Ta5Cr (space group Cmmm) by hybrid DFT (HSE06) (remark: doubtful: it includes the strain energy of another functional's geometry) => ΔEf 0.2 eV/atom
Mg2MnIr5B2 (space group P4/mbm), Pd-on-Ir substitution (Pd_Ir) (4-fold site), 1 of 20 replaced by DFT (r2SCAN) (remark: not the ground state) => DOS within ~0.4 eV of EF 0.355 states/eV per atom, spin polarisation in the vicinity of the Fermi level 22.50 %, total spin magnetic moment of the cell 14.12 Bohr magnetons, maximum atom-resolved spin moment 3.573 Bohr magnetons
Mo3VS5Se3 (space group P3m1) by DFT (r2SCAN) => DOS within ~0.4 eV of EF 0.103 states/eV per atom, spin polarisation in the vicinity of the Fermi level -45.89 %, maximum atom-resolved spin moment 0.955 Bohr magnetons
LaBiO2Se (space group P21/m), (110) slab, 10.3 Å slab by LAK => EA 2.8 eV
CaMg5As4 (space group P-3m1), (11-20) surface, 6.4 Å film by PET-OMAD-S (machine-learned potential) => surface energy σ 0.8 J/m2
Sc2GaAl2N5 (space group R3m), neutral N vacancy (V_N) (site 4 of 5), 40-atom host supercell, chemical potentials taken from the elemental phases by hybrid DFT (HSE06) (remark: doubtful: it includes the strain energy of another functional's geometry) => E_form 4.5 eV
Rh5GaS8 (space group F222), neutral H at an interstitial site (H_i), periodic cell with 28 atoms by HSEsol => DOS within ~0.4 eV of EF 0.255 states/eV per atom
CaAl2Te4 (space group I422), Sb-on-Te substitution (Sb_Te), 1 of 16 replaced by DD-r²SCANH (remark: doubtful) => theoretical max. energy gap near EF 1.144 eV
In2AlAs3 (space group C2), (100) slab, 18.9 Å slab by hybrid DFT (HSE06) => mean nearest-neighbour (NN) spacing 2.517 Å, geometric slab thickness excluding atomic radii 17.44 Å, shortest interatomic distance d_min 2.427 Å
Co5CuAl6 (space group Cmmm), neutral Co vacancy (site 2 of 3), 36-atom cell, from the pure elements by hybrid DFT (HSE06) (remark: doubtful: it includes the strain energy of another functional's geometry) => E_form 1.4 eV
CaRu2GeAs (space group I4mm), (100) slab, 8.4 Å slab by DFT (r2SCAN) => mean nearest-neighbour (NN) spacing 2.544 Å, geometric slab thickness excluding atomic radii 6.510 Å, shortest interatomic distance d_min 2.365 Å
monoclinic SnF2 by hybrid DFT (HSE06) => theoretical max. energy gap near EF 3.992 eV, theoretical E_LUMO − E_HOMO 3.992 eV